formula & symmetry & theory & result \\
\hline
Zr$_{5}$ZnSb$_{3}$ & P6$_{3}$/mcm, No. 193 & r2SCAN & mean Bader charge (Zr) 1.15 e; mean Bader charge (Zn) -1.06 e; mean Bader charge (Sb) -1.56 e \\
YbPtSn & P$\bar{6}$2m, No. 189 & r2SCAN & absorption of a small sphere in water (400 to 700 nm) 17 μm²/μm³; absorption of a small sphere in water (700 to 1350 nm) 6.9 μm²/μm³ \\
Rb$_{2}$TlMnCl$_{6}$ & P$\bar{1}$, No. 2 & HSE06 & computed band gap 0.00 eV \\
C$_{4}$H$_{10}$N$_{8}$O$_{6}$ & P$\bar{1}$, No. 2 & r2SCAN+rVV10 & electrons per atom (filled shells, C 2p) 1.9; band centre from the valence band top (filled shells, C 2p) -6.12 eV; electrons per atom (filled shells, H 1s) 0.5; band centre from the valence band top (filled shells, H 1s) -8.15 eV; electrons per atom (filled shells, O 2p) 4.6; band centre from the valence band top (filled shells, O 2p) -3.90 eV \\
Y$_{4}$Ir$_{3}$Ag & R$\bar{3}$m, No. 166 & r2SCAN & reflectance (450 nm) 35 %; reflectance (550 nm) 51 %; reflectance (633 nm) 58 %; reflectance (650 nm) 59 % \\
Ba$_{4}$Pt$_{3}$Ag & Pmm2, No. 25 & r2SCAN & elastic constant (C11) 61.0 GPa; elastic constant (C12) 33.4 GPa; elastic constant (C13) 28.7 GPa; elastic constant (C22) 59.2 GPa; elastic constant (C23) 30.8 GPa; elastic constant (C33) 58.1 GPa \\
VPd$_{9}$Au$_{2}$ & P4/mmm, No. 123 & r2SCAN & magnetic moment 0.00 μB/atom \\
Zr$_{5}$Ge$_{3}$N & P6$_{3}$/mcm, No. 193 & r2SCAN & states at the Fermi level per eV per atom of its element (Zr 4d) 0.59; states at the Fermi level per eV per atom of its element (Ge 4s) 0.004; states at the Fermi level per eV per atom of its element (Ge 4p) 0.090; states at the Fermi level per eV per atom of its element (N 2p) 0.066 \\